First-principles data

When Ge3As2Sb in C2/m (-1.5% biaxial strain in the (001) plane) is calculated with HSE06+D3, the calculated band gap is 0.6 eV.